First-principles data

When ZrCoPdAl (F-43m) is calculated with r2SCAN, the wavelength of the reflectance dip is 670 nm and the reflectivity at the bottom of the spectral dip is 45 %.

We ran r2SCAN on CaYGa3 (Cmcm) and found that its electric field gradient V$_{zz}$ at Ca is 0.41 ×10²¹ V/m², its EFG asymmetry parameter η at the Ca site is 0.43, its magnitude of C$_Q$(Ca) is 0.400 MHz, its position of the highest-frequency peak in the calcium NQR spectrum is 0.084 MHz, its electric field gradient V$_{zz}$ at Y is 1.56 ×10²¹ V/m² and its EFG asymmetry parameter η at the Y site is 0.16.

When YMgIn$_2$ (P4/mmm, no. 123) is calculated with r2SCAN, the CIE L* is 86, the a* is -2, the b* value is 2 and the chroma in the CIE L*a*b* colour space is 3.

We ran r2SCAN on InMo$_3$Se$_3$ (P6$_3$/m, no. 176) and found that its N(E$_F$) is 0.017 per eV per atom.

We ran r2SCAN on BaZn$_3$ (P6$_3$/mmc, no. 194) and found that its average interband contribution to Im(ε) in the 800–2500 nm range is 26.

When Sc$_3$PdPt$_2$ (P$\bar{3}$m1, no. 164) is calculated with r2SCAN, the stiffness coefficient c$_{11}$ is 204 GPa, the stiffness coefficient c$_{12}$ is 113 GPa, the stiffness coefficient c$_{13}$ is 106 GPa, the stiffness coefficient c$_{33}$ is 205 GPa, the stiffness coefficient c$_{44}$ is 38.6 GPa and the stiffness coefficient c$_{14}$ is 7.7 GPa.

We ran r2SCAN+rVV10 on Ba$_8$GeN$_2$ (C2/m, no. 12) and found that its barium 5p occupation number per atom is 6.0, its occupied Ba 5p band center relative to the Fermi level is -14.11 eV, its germanium 4s occupation number per atom is 1.8, its occupied Ge 4s band center relative to the Fermi level is -7.20 eV, its germanium 4p occupation number per atom is 4.0 and its occupied Ge 4p band center relative to the Fermi level is -0.86 eV.

We ran r2SCAN on LaIrSn$_2$ (Immm, no. 71) and found that its wavelength of the reflectance dip is 670 nm and its reflectivity at the bottom of the spectral dip is 42 %.

When Rb$_2$Pb$_2$Ge$_2$O$_7$ (P$\bar{3}$m1, no. 164) is calculated with r2SCAN, the ΔE$_f$ is -1.76 eV/atom.

We ran r2SCAN on DyPd2Sn (Fm-3m) and found that its wavelength of the reflectance dip is 440 nm and its reflectivity at the bottom of the spectral dip is 23 %.

We ran r2SCAN+rVV10 on antifluorite Na$_2$Te and found that its average atomic basin volume of sodium from Bader analysis is 11.1 Å³ and its average atomic basin volume of tellurium from Bader analysis is 71.2 Å³.

We ran r2SCAN+U on CoMnP$_2$O$_7$ (P1, no. 1) and found that its stiffness coefficient c$_{11}$ is 191 GPa, its stiffness coefficient c$_{12}$ is 106 GPa, its stiffness coefficient c$_{13}$ is 98.8 GPa, its stiffness coefficient c$_{22}$ is 190 GPa, its stiffness coefficient c$_{23}$ is 119 GPa and its stiffness coefficient c$_{33}$ is 186 GPa.

When zincblende GaAs is calculated with r2SCAN shifted to the HSE06 gap, the n$_∞$ is 3.26, the optical dielectric constant is 10.7, the real part of the complex refractive index at 589 nm is 3.75, the photon energy hν at the 1 per micron onset of direct absorption is 1.40 eV, the calculated energy difference ΔE (absorption onset minus band gap) is 0.04 eV and the photon energy hν at the 10 per micron onset of direct absorption is 2.62 eV. In the lab, it shows a refractive index of 3.6 (cubic -43m) and an electronic permittivity of 10.9 (300 K).

We ran r2SCAN+rVV10 on CsCeAuTe$_3$ (Cmcm, no. 63) and found that its calculated E$_{gap}$ is 0.46 eV.

When Cs$_6$O$_2$BrCl (R3, no. 146) is calculated with r2SCAN+rVV10 shifted to the HSE06 gap, the calculated energy difference ΔE (absorption onset minus band gap) is 1.28 eV, the photon energy hν at the 10 per micron onset of direct absorption is 4.49 eV, the direct absorption coefficient at 589 nm is 0.47 per μm and the ideal solar cell efficiency η (thickness L = 0.5 μm, direct absorption) is 10.2 %.

We ran r2SCAN on Rh5Ir4 (I4/mmm) and found that its 450 nm reflectance is 77 %, its 550 nm reflectance is 80 %, its 633 nm reflectance is 79 % and its 650 nm reflectance is 79 %.

When Mn$_2$Pd$_9$Te (P4/mmm, no. 123) is calculated with r2SCAN+SOC, the magnetocrystalline anisotropy K is 0.50 MJ/m³, the MAE is 0.29 meV per magnetic atom, the magnetocrystalline anisotropy field μ₀H_A is 1.9 T, the magnetic hardness parameter κ is 1.23, the theoretical maximum energy product is 83 kJ/m³ and the spin magnetization μ₀M is 0.65 T.

When Ta$_{14}$V (P4$_2$/mnm, no. 136) is calculated with r2SCAN, the Fermi-level density of states g(E$_F$) in the presence of SOC is 0.74 per eV per atom and the cohesive energy including spin-orbit coupling is 7.34 eV/atom.

When Ca2Cu15Ga2 (R-3m) is calculated with r2SCAN, the CIE L* is 86, the a* is 1, the b* value is 4 and the chroma in the CIE L*a*b* colour space is 4.

When Mn(SO$_4$)$_2$·2H$_2$O (P$\bar{1}$, no. 2) is calculated with r2SCAN+U+rVV10, the electron DOS mass m$_{de}$ is 6.5 m_0, the effective density of states at the conduction band edge at 300 K is 4.2e+20 cm^-3, the separation between the lowest conduction band and the next one of the same spin is 0.00 eV, the opposite-spin CB edge relative to the overall CB minimum is 0.83 eV, the hole effective mass is 9.4 m_0 and the density of states effective mass of holes is 7.9 m_0.

We ran r2SCAN on Pd$_{12}$Cu$_3$In (P4/mmm, no. 123) and found that its N(E$_F$) is 0.99 per eV per atom.

When Y2InB2 (Cmmm) is calculated with r2SCAN, the real part of the dielectric constant at a wavelength of 633 nm is -4.1 and the ε$_2$ at 633 nm is 18.

When LaMgRhSn$_2$ (P4/nmm, no. 129) is calculated with r2SCAN, the ħω_p is 4.04 eV, the Fermi velocity v$_F$ (rms) is 6.07 ×10⁵ m/s, the interconnect figure of merit ρλ is 19.0 ×10⁻¹⁶ Ω m², the plasma frequency along the direction where it is lowest is 2.27 eV, the maximum plasma frequency is 4.68 eV and the ρλ product along the best axis is 14.5 ×10⁻¹⁶ Ω m².

We ran r2SCAN on Cr2RhIr (Cmmm) and found that its CIE L* is 82, its a* is 1, its b* value is 3 and its chroma in the CIE L*a*b* colour space is 3.